Simulation summary

Formula, Space group, Functional, E_form [eV atom⁻¹]
TiVO4, I41md, DFT (PBEsol), -2.76